Computed values

With DFT (r2SCAN), we obtain for nitrogen incorporated in place of oxygen in an amorphous oxide of In, Ga and Zn in the atomic ratio 4:1:1 (O position with first-shell In at 2.07, 2.10, 2.23 Å in the undefected host, EF at the CB minimum, (1/2)N2 and (1/2)O2 as energy references) (remark: a learned potential made the glass; not checked against measurements, and a related check on crystals missed; one site in one model) an E^f (q = +1) of 4.59 eV and an E^f (q = -1) of 4.61 eV.

With DD-r2SCAN, we obtain for V_N-mediated P_N diffusion in 2H-AlN (path: the lowest for long-range travel within one plane, charge +1) (remark: not checked against measurements) a migration energy of 5.24 eV.

Calculations on GaMe3 adsorbed on α-cristobalite SiO2(101) with 4.9 single silanols per nm² (molecularly adsorbed at 0.61 per nm²) with RPA+rSE@PBEsol//r2SCAN+rVV10 (remark: not checked against measurements) yield an adsorption energy (negative if bound) of -0.74 eV.

Calculations on a pseudomorphic Mo film on W(100) with r2SCAN+rVV10 (remark: this method missed its lab check on wetting; the slab's magnetism may be an artefact) yield a film growth energy per atom for ML 1 with unstrained bulk metal as the reference (negative sign = wetting) of -0.55 eV, a formation energy per atom of monolayer 2 relative to the unstrained bulk metal of -0.01 eV, a formation energy per atom of monolayer 3 relative to the unstrained bulk metal of -0.03 eV, a Δγ for the first monolayer, bulk-metal reference of -0.88 J/m², an Eb per atom at 1 ML vs. free atoms (positive = bound) of 6.54 eV and an energy per atom to bury the first monolayer beneath the top substrate layer of 0.50 eV.

Calculations on a Zn atom (bonded to 4 O at 1.90 to 2.08 Å) (the lower in coupling of 2 such) in a-In–Ga–Zn–O with cation ratio In:Ga:Zn = 2:1:3 (quenched structure 1, no defects) with LAK on r2SCAN geometries (remark: such values missed their lab check; a learned potential made the glass; the sign means little, as η is near 1) yield a ⁶⁷Zn quadrupolar coupling constant C_Q of 18.6 MHz.

With hybrid DFT (HSE06), we obtain for Ag on Ga's site in beta-Ga2O3 in C2/m (in its lowest form at each charge) (remark: the supercell may bias an open shell's anisotropy; not checked against measurements) a (+1/0) charge transition level above the VBM at -1.5% hydrostatic volume change of 1.082 eV, a (+1/0) charge transition level above the VBM at +1.5% hydrostatic volume change of 1.002 eV, a thermodynamic transition level ε(+1/0) relative to the valence band maximum under -2% biaxial strain in the (001) plane of 1.141 eV, a thermodynamic transition level ε(+1/0) relative to the valence band maximum under +2% biaxial strain in the (001) plane of 0.845 eV, a CTL (+1/0) referenced to the valence band edge at -1% strain, uniaxial loading along [100] of 1.081 eV and a CTL (+1/0) referenced to the valence band edge at +1% strain, uniaxial loading along [100] of 1.002 eV.

Calculations on the gas-phase abstraction reaction of BCl3 with SiCl3 to give BCl2 and SiCl4 with ωB97X-D3(BJ) yield a reacting B-Cl bond length in reactant 1 of 1.74 Å, a MBO(B–Cl) for the reacting bond in the first reactant of 1.33 and a q_Hirshfeld(B) in the first reactant of 0.16 e.

With LAK on r2SCAN geometries, we obtain for an O atom (bonded to 4 In; 2.68 Å from the defect) at interstitial H (charge -1; as H on metal; nearest metals In at 1.8 Å, In at 2.3 Å, In at 2.5 Å, In at 2.5 Å and In at 3.2 Å) in amorphous In2O3 (a-In2O3) (remark: such values missed their lab check; a learned potential made the glass; usually not the lowest form at this charge) a ¹⁷O QCC (C_Q) of -1.58 MHz.